{"formula": "ZrSnSe4", "case": "2D sheet, +1% uniaxial strain in its plane, at right angles to a shortest lattice vector", "xc": "optB88-vdW", "DOS within ~0.2 eV of E_F [states/eV per atom]": 0.228, "strain energy E_s [meV atom⁻¹]": 0.415, "uniaxial stress (tension positive) [N/m]": 0.443}
{"formula": "rhombohedral CaAgScN2", "sg": "#160", "xc": "DFT (PBEsol)", "DOS within ~0.2 eV of E_F [states/eV per atom]": 0.546}
{"formula": "cubic Cr6CdGe", "sg": "#200", "case": "-1.6% biaxial strain in the (001) plane", "xc": "DFT (PBEsol)", "DOS within ~0.2 eV of E_F [states/eV per atom]": 0.685, "strain energy E_s [meV atom⁻¹]": 9.032, "mean in-plane normal stress in the tension-positive convention [GPa]": -7.414}
{"formula": "SiAl2", "sg": "P-3m1", "case": "on the lattice of GaAl2", "xc": "vdW-DF2", "remark": "doubtful: the k-mesh, or the interpolation on it, may be too coarse", "DOS within ~0.2 eV of E_F [states/eV per atom]": 0.443}
{"formula": "ScVAs2", "sg": "R-3m", "case": "-1.6% biaxial strain in the (0001) plane", "xc": "DFT (PBE)", "DOS within ~0.2 eV of E_F [states/eV per atom]": 0.939, "average band velocity magnitude at E_F [10⁵ m/s]": 1.999, "spin polarization near the Fermi level [%]": 77.20, "highest spin moment of any atom [Bohr magnetons]": 1.769}
{"formula": "trigonal Ti2MoN3", "sg": "#164", "xc": "DFT (PBEsol)", "DOS within ~0.2 eV of E_F [states/eV per atom]": 0.504}
{"formula": "trigonal WTiS3Se", "sg": "#156", "case": "at 1.5 GPa", "xc": "rev-vdW-DF2", "DOS within ~0.2 eV of E_F [states/eV per atom]": 0.282}
{"formula": "NiCoSi2", "sg": "P4/mmm", "xc": "BLYP", "DOS within ~0.2 eV of E_F [states/eV per atom]": 0.523, "average band velocity magnitude at E_F [10⁵ m/s]": 4.242}
{"formula": "monoclinic Ge5C3", "sg": "#6", "xc": "RPBE", "DOS within ~0.2 eV of E_F [states/eV per atom]": 0.100}
{"formula": "hexagonal Pt2Zn3", "sg": "#194", "case": "on the lattice of Pt2Sn3", "xc": "DFT (r2SCAN)", "DOS within ~0.2 eV of E_F [states/eV per atom]": 0.373}
{"formula": "rhombohedral ZrMoN2", "sg": "#166", "xc": "DFT (PBE)", "DOS within ~0.2 eV of E_F [states/eV per atom]": 0.547, "average band velocity magnitude at E_F [10⁵ m/s]": 4.732}
{"formula": "trigonal Ni2PF", "sg": "#156", "xc": "DFT (PBE)", "DOS within ~0.2 eV of E_F [states/eV per atom]": 0.655, "average band velocity magnitude at E_F [10⁵ m/s]": 1.720}